Computed values

formula	case	theory	remark	band position with Morse anharmonic correction [cm^-1]
a-SiO₂ (4.1 OH/nm²)	band of the O-H stretch of hydrogen-bonded OH bonded to Si (one mode per cell) at the reacting site after the step O-H* + O-SiH3* → (O)2SiH2* + H2 (earlier: SiH3(NiPr2) binds at O-H and loses NiPr2 as HNiPr2), 1.5 nm² cell	r2SCAN+rVV10	such values missed their lab check in r2SCAN+rVV10; one small patch, and a learned potential made the glass; the product may have lower forms; rough for a hydrogen-bonded group	3514
β-Si3N4(0001) with 6.0 NH2 and 6.0 NH per nm²	band of the free N-H stretch of hydrogen-bonded NH2 bonded to Hf and Si (one mode per cell) at the reacting site after the step N-H* + Hf(OMe)4 → N-Hf(OMe)3* + MeOH, 1.5 nm² cell	r2SCAN+rVV10	such values missed their lab check in r2SCAN+rVV10; the product may have lower forms; rough for a hydrogen-bonded group	3333
OH-terminated α-Al₂O₃(0001) with 15.3 bridging OH nm⁻²	band of the O-H stretch of weakly hydrogen-bonded OH bonded to two Al (one mode per cell) at the reacting site after the step O-H* + HfI4 → O-HfI3* + HI, 1.4 nm² cell	r2SCAN+rVV10	such values missed their lab check in r2SCAN+rVV10; the product may have lower forms; rough for a hydrogen-bonded group	3543